Computed values

With r2SCAN ΔSCF on HSE06 geometries, we obtain for an O atom (bonded to 1 H at 0.98 Å and 3 In at 2.11 to 2.34 Å; bonded to the added H; 2.3 Å into the amorphous In2O3 from the interface) at an O vacancy with added NH (charge +4; 1.3 Å into the amorphous In2O3 from the interface) in a stack of amorphous In2O3 capped with amorphous HfO2 (remark: atoms' shifts narrowly missed their lab check; one small model of the interface; includes a wider rearrangement of the stack; atoms move off their sites; the passivant doesn't stay bonded at the defect) an O 1s core-level shift relative to the same atom in the defect-free structure of 2.19 eV.
With HSE, we obtain for the V_O–N_O complex in sinoite (disilicon dinitride oxide) (charge +2, spin 1/2, about Cs symmetry, nucleus: Si with 1 O at 1.62 Å and 3 N at 1.72 to 1.73 Å, 3.22 Å from the atom with the most spin, mean of 2 alike) (remark: the isotropic part lacks core polarization) a weakest principal silicon-29 hyperfine coupling of 0.85 MHz, a ²⁹Si principal hyperfine coupling constant (intermediate in magnitude) of 1.85 MHz and a silicon-29 hyperfine interaction along the principal axis of strongest coupling of 2.06 MHz.
Calculations on the reaction Ru(C6H6)(tmm)(g) + 2 CH3OH(g) → Ru(s) + 5 C2H4(g) + 2 CO(g) (tmm: trimethylenemethane) with optB88-vdW//rev-vdW-DF2 (remark: this method missed its lab check, putting depositions too far uphill) yield a ΔE_elec of reaction of 2.33 eV, a ΔG_rxn (200 °C, each gas at 1 bar) of -1.24 eV, a ΔG_rxn (300 °C, each gas at 1 bar) of -1.90 eV and a ΔG_rxn (400 °C, each gas at 1 bar) of -2.56 eV.
With r2SCAN+rVV10 with HSE06 band edges, we obtain for La_Mo in 2H-molybdenum diselenide (remark: the carriers may be the host's own; less sure for a partly filled d or f shell; this method missed its lab check) a (1-/2-) thermodynamic transition level above the valence band edge of 0.79 eV and a (1-/2-) thermodynamic transition level below the conduction band edge of 0.60 eV.
With B3LYP-D4/C-PCM, we obtain for the second transition state in the aqueous cleavage of the Si-H bond of Si(OSiH3)(SiH3)(OH)-H (a cluster model of silicon with oxygen) by HF2⁻ (3 further explicit waters, etchant at 1 mol/L, associative path; at this point: Si-H breaks and H transfer) a distance between the central Si and the leaving H of 1.765 Å and a magnitude of the imaginary vibrational frequency of 386 cm⁻¹.
Calculations on bond scission in a free Ge(NH2)2 molecule to form Ge(NH2) and NH2 with ωB97M-V//ωB97X-D3(BJ) (remark: not checked against measurements) yield a bond dissociation energy at 0 K of 3.60 eV.
Calculations on S substitutionals on Si sites at the (131) TB in C54 TiSi2 (1.37 solute atoms per square nanometre, a-axis shortest, c-axis longest) with PBEsol + Landauer transport (remark: the same calculation in r2SCAN missed its lab check on pure metals' clean boundaries; may not be converged) yield an impurity-induced excess boundary resistance (resistance × area) of 0.2 fΩ m², a resistance–area product (RA) of 2.12 fΩ m², a mean electron reflectance of 56.9 % and a Landauer–Büttiker conductance per unit area of 0.2684 ×10¹⁵ S/m².
Calculations on gaseous CF3C≡CF (name: tetrafluoropropyne) with PBE0-D3(BJ)//ωB97X-D3(BJ) yield a vertical ionization energy of 11.83 eV and an adiabatic ionization energy of 11.41 eV.
Calculations on a Si atom (bonded to 3 H and N, and to O of the surface) of intact adsorbed trisilylamine on bare, unpassivated (100) MgO (adsorbed at a surface density of 0.71 × 10¹⁴ per cm²) with HSE06 ΔSCF on r2SCAN+rVV10 geometries (remark: not checked against measurements; at best metastable, as a reacted form is lower) yield a Si 2p3/2 BE shift from the gas-phase SiH3(NSi2H6) value for Si with bonds to 3 H and N of -1.57 eV.
With GGA-PBEsol, we obtain for the polar Pca2₁ phase of HfO2 with 25 cat.% Sn (cell and ions relaxed to zero stress, single Hf24Sn8O64 SQS cell, single-domain state, 1 along the long axis, 3 along P measured from the fluorite phase) (remark: not checked against measurements) a piezoelectric strain coefficient d33 of -6.2 pm/V, a piezoelectric strain coefficient d31 of -21.6 pm/V, a piezoelectric strain coefficient d32 of 0.3 pm/V, a piezoelectric strain coefficient d15 of -11.8 pm/V, a piezoelectric strain coefficient d24 of 2.5 pm/V and a clamped-film piezoelectric coefficient d33,f along c of -7.58 pm/V.
Calculations on Co_i migration in HZO (space group No. 7) (an ordered alloy, path: the lowest for long-range travel along one line, charge 0) with GGA-PBEsol (remark: not checked against measurements) yield a migration energy of 1.67 eV.
With transition-state theory on optB88-vdW//r2SCAN+rVV10, we obtain for the reaction Ru(EtCp)2 → C14H17Ru* + H* (by C-H scission, and then H2O leaves to the gas; Ru(EtCp)2 = bis(ethylcyclopentadienyl)ruthenium) at a full inhibitor layer of aniline (bound by aniline + OH* → C6H6N* + H2O; 4.2 per nm²), less one molecule per cell, on Cu2O(100) with a bridging OH density of 5.6 nm⁻², as a model of the native oxide on Cu (1.43 nm² periodic slab, gas held at 10 Pa) (remark: not checked against measurements; an unconfirmed saddle; with estimated vibrations) a log10 of the site-normalized net reaction rate in s⁻¹ at 150 °C, with competing channels neglected of -11.9, a log10 of the site-normalized net reaction rate in s⁻¹ at 250 °C, with competing channels neglected of -9.1 and a log10 of the site-normalized net reaction rate in s⁻¹ at 350 °C, with competing channels neglected of -7.2.
Calculations on an O atom (bonded to 1 In, 2 Ga and 1 Zn; 3.73 Å from the defect) at interstitial H (charge +1; as a hydroxyl; nearest metals Ga at 2.3 Å, Zn at 2.5 Å, Zn at 2.6 Å, Ga at 2.6 Å and Zn at 2.8 Å) in amorphous InGaZnO4 (cooled at 270 K/ps) with r²SCAN (remark: such values missed their lab check; a learned potential made the glass; includes a lasting rearrangement of the glass) yield a ¹⁷O quadrupolar coupling constant C_Q of 3.65 MHz and a quadrupole asymmetry parameter η of 0.56.
Calculations on one impact of a neutral 8 eV He atom on bare W(100) slab (incidence ⊥ surface, two top-layer W atoms 1.81 and 1.89 Å off the incident axis, slab T = 0 K, depth from the top host atom (+ below, − above)) with r2SCAN molecular dynamics (remark: one trajectory, not a mean) yield a slab kinetic energy at 111.9 fs of 0.62 eV.
Calculations on the reaction Ge2H6(g) → GeH3* + GeH3* (dissociative adsorption) at the two atoms of one dimer (bare Ge and bare Ge) on otherwise H-covered Si0.75Ge0.25(001)-2×1, strained to the lattice of Si (−1.0%) (2.36 nm² cell) with HSE06-D3(BJ)//r2SCAN+rVV10 with a ωB97M-V cluster correction (remark: r2SCAN+rVV10 missed its lab check on barriers; one random arrangement of the alloy; other bonds change too; the product isn't quite the equation's) yield a reverse barrier of 1.34 eV.
With scalar-relativistic Hartree-Fock, we obtain for a two-atom system of uncharged P and W in free space (lowest-lying state found, measured from the free-atom dissociation limit) (remark: not checked against measurements) an interatomic potential energy U(r) at r = 0.6 Å of 853.1 eV, an interatomic potential energy U(r) at r = 0.7 Å of 505.7 eV and an interatomic potential energy U(r) at r = 0.8 Å of 315.4 eV.